Computed values

Task: estimate the r2SCAN+rVV10 result for the band of the torsion of OH bonded to Si (mixed with the bend of MoH bonded to two N and O; the highest in wavenumber of 3 such; one mode per cell) at the reacting site after the step O-Mo(NMe2)3* → O-MoH(NMe2)2* + MeN=CH2 (earlier: Mo(NMe2)4 binds at O-H and loses NMe2 as HNMe2) on OH-terminated α-cristobalite SiO₂(101) with 4.9 single Si-OH groups per nm² (1.6 nm² surface cell) (remark: not checked against measurements; the product may have lower forms).
Answer: integrated IR absorption intensity per cell, polarised along the surface normal 10 km/mol